compound & symmetry & system & theory & remark & result \\
\hline
CdZn$_{2}$S$_{2}$Se & Imm2, orthorhombic & neutral zinc antisite on the cadmium site, 30-atom cell & GGA-PBE & - & computed widest gap near the Fermi level 1.343 eV; computed gap between filled and empty levels 1.343 eV \\
Bi$_{4}$Sb$_{4}$Te$_{11}$Se & Pm, monoclinic & - & MACE-MPA-0 (machine-learned potential) & doubtful: it includes the strain energy of another functional's geometry & energy of formation -0.2 eV/atom \\